Calculations on beta-gallium selenide (-1.2% biaxial strain in the (0001) plane) with PBE+D3(BJ) yield a directionally averaged hole effective mass (harmonic mean) of 0.251 m₀, an E(ε) − E(0) of 2.820 meV atom⁻¹ and an average in-plane stress (tensile positive) of -1.409 GPa. In the lab, unstrained GaSe (hexagonal, P63/mmc) shows a hole mass of 0.8 m_e (in the basal plane).

With r2SCAN+rVV10, we obtain for SnGe (F-43m) an atomic volume of 29 A^3/atom.

With PBE, we obtain for AlB2-type scandium diboride (+2% uniaxial strain along [11-20]) (remark: without LO-TO splitting) a top zone-centre optical mode of 751 cm-1.

With MACE-MPA-0 (machine-learned potential), we obtain for pyrolusite (manganese dioxide) (+2% uniaxial strain along [001]) an E(ε) − E(0) of 3.344 meV atom⁻¹ and a uniaxial normal stress (compression negative) of 5.444 GPa.

Calculations on 1T-SnSSe with PBE+D3(BJ) yield an enthalpy of formation of -0.5 eV/atom.

With WC, we obtain for Co8Si3Ge (Pm) a total magnetic moment per atom of 0.2 μB/atom.

With rev-vdW-DF2, we obtain for MnNiCl2I2 (Cm) (+2.4% uniaxial strain along [001], other dimensions held) a highest spin magnetic moment among all atomic sites of 4.361 μ_B, an E(ε) − E(0) of 2.302 meV atom⁻¹ and a uniaxial normal stress (compression negative) of 1.358 GPa.

Calculations on K5TeCl3 (P-62m) with LDA (remark: doubtful) yield a cell length c of 4.558 angstrom.